Calculated properties

Compound & Space group & Case & Method & Remark & Result \\
\hline
ordered Ga$_{0.875}$Al$_{0.125}$As & F-43m & Rh$_\text{Al}$, alloy with ordered site occupancies & G0W0 from r2SCAN + r2SCAN relaxation energies & spin-orbit coupling matters here, and is left out; less sure for a partly filled d or f shell; a lower state may be missing; a doubtful quasiparticle; not converged with the cell's size; not checked against measurements & charge-state transition level (0/-) referenced to the VBM 1.02 eV \\
(0001)-oriented α-Al$_2$O$_3$ with a hydroxylated surface (15.3 bridging OH sites/nm²) & - & band of the bend of OH bonded to two Al (the highest in wavenumber of 4 such; one mode per cell) at the reacting site after the step O-SiMe3* + ZnEt2 → O-ZnEt* + SiMe3Et (earlier: SiMe3(NMe2) binds at O-H and loses NMe2 as HNMe2), supercell cross-section 1.4 nm² & rev-vdW-DF2 & such values missed their lab check in r2SCAN+rVV10; the product may have lower forms & harm. freq. 974 cm⁻¹ \\
wurtzite GaN & P63mc & Li on Ga's site next to interstitial H, charge 0, spin 1/2, about Cs symmetry, nucleus: Li with 4 N at 1.89 to 2.39 Å, 1 H at 1.90 Å and 3 Ga at 2.59 to 2.69 Å, part of the defect, 2.12 Å from the atom with the most spin & PBEsol on HSE06 geometries & - & ⁷Li isotropic hyperfine coupling constant -5.47 MHz; ⁷Li dipolar hyperfine coupling T (A∥ = a$_{iso}$ + 2T) 2.19 MHz; e²qQ/h for ⁷Li 0.36 MHz; ∫(ρ↑ − ρ↓) dV over the atom's Voronoi cell 0.021 electrons \\
a-InGaZnO (In:Ga:Zn = 3:1:1) & - & nearest metal to an H on metal at an O vacancy holding two H (charge 0) & HSE06 on r2SCAN geometries & such values missed their lab check, which had only other elements; a learned potential made the glass; some sites aren't minima in HSE06 & 6-site mean of the magnitude of C_Q = eQV_zz/h for In-115 where the atom in question is In 261 MHz; smallest ¹¹⁵In NMR quadrupolar coupling magnitude C_Q among 6 sites where the atom in question is indium 129 MHz; ¹¹⁵In quadrupole coupling e²qQ/h (C_Q), largest magnitude among 6 sites occupied by In 383 MHz; 1σ spread in the magnitude of C_Q(¹¹⁵In) across 6 In sites 100 MHz \\
amorphous In-Ga oxide (In:Ga = 1:1) & - & O atom (bonded to 2 In and 1 Ga; 2.39 Å from the defect) at an O vacancy holding one H (charge -1; as H on metal; the missing O was bonded to 3 In and 1 Ga; nearest metals Ga at 1.5 Å, In at 2.4 Å, In at 2.4 Å, In at 2.5 Å and Ga at 3.6 Å) & DFT (r2SCAN) & such values missed their lab check; a learned potential made the glass; it may ionize in a larger cell; metals trap two of the electrons, and in HSE06 such forms are almost never as stable as charge +1 & C_Q(¹⁷O) 5.47 MHz; quadrupolar asymmetry parameter η$_Q$ 0.65 \\
α-cristobalite SiO$_2$(101) surface with 4.9 single silanol groups per nm² & - & band of the Si-O stretch of OH bonded to Si (one mode per cell) at the reacting site before the step O-HfCl(OH)2* + H2O → O-Hf(OH)3* + HCl (earlier: HfCl4 binds at O-H and loses Cl as HCl, then H2O replaces the grafted group's Cl with OH, releasing HCl (twice)), supercell cross-section 1.6 nm² & DFT (PBEsol) & not checked against measurements & IR intensity per cell from the dynamic dipole normal to the surface 40 km/mol \\
low-density a-InGaZnO$_4$ (ρ = 4.75 g/cm³) & - & Ga atom (bonded to 4 O; 3.05 Å from the defect) at an O vacancy with one H 4.1 Å away (charge +1; as H on metal; the missing O was bonded to 2 Ga and 1 Zn; the metals nearest to the vacant site are Zn at 2.0 Å, Ga at 2.5 Å, Ga at 3.3 Å, In at 3.6 Å and In at 3.7 Å) & HSE06 on r2SCAN geometries & such values missed their lab check; a learned potential made the glass; includes a lasting rearrangement of the glass & ⁷¹Ga QCC (C_Q) -10.0 MHz \\
Ca-Ti co-doped h-BN-like Al$_{0.67}$Sc$_{0.33}$N (2.08% Ca, 2.08% Ti of cation sites), constrained to be planar & - & fully relaxed, single Al$_{30}$Sc$_{16}$TiCaN$_{48}$ SQS & DFT (LDA) & not checked against measurements & lattice parameter a 3.426 Å; c-axis length 4.240 Å \\
W on Ga's site with added H near the interface of amorphous Al2O3 on β-Ga2O3(-201) & - & 0.3 Å from interface 1 on the β-Ga$_2$O$_3$ side & TASK & one site in one model; one charge is only metastable; includes a wider rearrangement of the stack; not checked against measurements & ε(0/-1) − E$_{VBM}$(β-Ga$_2$O$_3$) 4.35 eV \\
third transition state in the aqueous cleavage of the Si-C bond of SiF3-CH=CH2 (a cluster model of a low-k film, as made or after a plasma) by water & - & 3 further explicit waters, in pure water, associative path; at this point: Si-O forms, Si-C breaks and 2 H transfers & B3LYP-D4/C-PCM & - & length of the Si–C bond to the leaving group 1.981 Å; absolute value of the imaginary frequency 828 cm⁻¹; silicon–oxygen separation along the forming bond 3.274 Å; entering group–reaction centre–leaving group angle 54 deg \\
tetragonal (P42/nmc) ZrO2 with Ca on 6.25% of the cation sites and Nb on 12.5% of the cation sites & - & stress-free, one quasi-random Zr26Nb4Ca2O64 cell & DFT (PBEsol) & the same calculation in r2SCAN+rVV10 missed its lab check & energy above the polar orthorhombic phase (Pca2_1) 17.1 meV per formula unit \\
a-InGaZnO (In:Ga:Zn = 1:1:2) & - & O atom (bonded to 2 In and 2 Zn; 3.34 Å from the defect) at an O vacancy (charge +2; the missing O was bonded to 1 In, 1 Ga and 1 Zn; nearest metals In at 2.2 Å, Ga at 2.3 Å, Zn at 2.4 Å, Zn at 3.2 Å and Zn at 3.3 Å) & HSE06 on r2SCAN geometries & such values missed their lab check; a learned potential made the glass & C_Q(¹⁷O) 2.71 MHz \\
zinc-blende ZnSe & F-43m & Li on Zn's site next to interstitial H, charge 0, C3v symmetry, local vibrational mode: the 2nd highest of 3, 2-fold degenerate & DFT (r2SCAN) & the cell may be too small & harm. freq. 464 cm⁻¹; harmonic frequency calculated in the 64-atom host supercell with one k-point 468 cm⁻¹; ω$_{harm}$ (defect H → D) 459 cm⁻¹; harmonic mode frequency ω (defect Li as ⁶Li instead of ⁷Li) 496 cm⁻¹ \\
reaction HI* → H* + I* on Al-terminated θ-CuAl2(001) precovered with 6.8 I per nm² & - & cell cross-section 1.46 nm^2 & rev-vdW-DF2 & not checked against measurements; the surface itself rearranges & surface reaction energy ΔE, each adsorbate in its own cell -0.22 eV \\
aluminum nitride & - & Ca$_\text{Al}$, charge 0, spin 1/2, about Cs symmetry, nucleus: N with 4 Al at 1.86 to 1.90 Å, 2.78 Å from the atom with the most spin, mean of 2 alike & hybrid DFT (HSE06) & - & ¹⁴N principal hyperfine coupling constant (smallest in magnitude) 0.41 MHz; principal component of A(¹⁴N) with the second-largest magnitude 0.43 MHz; ¹⁴N HFC tensor principal value of greatest magnitude 10.3 MHz; core spin-polarisation contribution to the ¹⁴N Fermi contact term -3.13 MHz \\
gaseous MgClBr & - & name: bromochloromagnesium & G0W0@ωB97X-D3(BJ)//ωB97X-D3(BJ) & not checked against measurements & binding energy of occupied level 2 counted down from the HOMO, degenerate levels counted once 11.9 eV; binding energy of occupied level 3 counted down from the HOMO, degenerate levels counted once 12.1 eV; binding energy of occupied level 4 counted down from the HOMO, degenerate levels counted once 13.1 eV; binding energy of occupied level 5 counted down from the HOMO, degenerate levels counted once 23.6 eV; binding energy of occupied level 6 counted down from the HOMO, degenerate levels counted once 24.4 eV \\